First-principles data

Calculations on orthorhombic C₂H₂Cs₂N₁₀ (P2₁2₁2₁) with r2SCAN+rVV10 yield a number of electrons in occupied 1s states per H atom of 0.5 and a barycentre of the filled part of the H 1s band referenced to the valence band edge Ev of -7.67 eV.